{"compound": "B4 magnesium selenide", "method": "PBEsol+D4", "volume per atom [A^3/atom]": 26}
{"compound": "TiCuZnIn", "space_group": "Pmmm", "method": "PBEsol", "calculated band-gap energy [eV]": 0.0}